C3IrNP2Sr3 (Pm) | rVV10 (remark: doubtful: it includes the strain energy of another functional's geometry) | formation energy: -0.45 eV/atom